Q: What does DFT (r2SCAN) give for a neutral Si vacancy in hafnium nickel silicide (Hf$_2$NiSi$_2$) (No. 127) (cell size N$_{atoms}$ = 30)?
A: The DOS within ~0.4 eV of E$_F$ is 0.390 states/eV per atom.

Q: What does DFT (r2SCAN) give for a Ge-for-Si substitution (site 3 of 3) in manganese iron silicide (Mn$_3$Fe$_8$Si$_5$) (No. 221) (20% Ge doping)?
A: The DOS within ~0.4 eV of E$_F$ is 0.548 states/eV per atom, the spin polarization P close to the Fermi level is 89.05 %, the net spin magnetisation per cell is 9.006 μB and the max. atomic spin moment m$_s$ is 3.070 μB.

Q: What does r2SCAN+SOC give for La replacing Ce (La(Ce)) in CeFe₂P₂ (I4/mmm, #139) (1/5 substitution)?
A: The DOS within ~0.4 eV of E$_F$ is 1.042 states/eV per atom.

Q: What does DFT (PBEsol) give for a Cl-for-P substitution in Rh$_4$SiP (No. 166) (on 1 of 4 sublattice sites)?
A: The DOS within ~0.4 eV of E$_F$ is 0.505 states/eV per atom.